Calculated properties

formula, symmetry, case, theory, remark, result
Zn₄Al₃GaP₄O₄, P1, -, GGA-PBEsol, -, compression modulus 97 GPa
Sr₄AsP, Cmcm, -, OFR2, -, atomic volume 31.0 Å^3/atom
dinickel boride, I4/mcm, "ε_biax = +2% in the (001) plane, all other strains zero", HSE06 hybrid DFT, without LO-TO splitting, highest-frequency Γ mode without LO–TO splitting 409 cm⁻¹
Y₃Zn₂In, P4/mmm, -, HSE06 hybrid DFT, -, electronic DOS in a window of about ±0.2 eV centered on the Fermi energy 0.571 states/eV per atom; modulus of rigidity (Hill average) 39.60 GPa; E_VRH 97.77 GPa; stiffness matrix element C11 95.23 GPa; stiffness matrix element C12 40.50 GPa; stiffness matrix element C13 47.17 GPa
K2GaInO4, P2/m, -, vdW-DF3-opt2, without LO-TO splitting, highest-frequency Γ mode without LO–TO splitting 517 cm⁻¹
WV₂C₂, R3̄m, -, GGA-PBEsol, -, compression modulus 268 GPa
MgPd5As, P4/mmm, -, HSE06 hybrid DFT, -, electronic DOS in a window of about ±0.2 eV centered on the Fermi energy 0.210 states/eV per atom
Sc₂CuAl, P4/mmm, -, vdW-DF2, -, minimum optical phonon frequency ω_min at the Γ point (imaginary modes negative) 119.6 cm⁻¹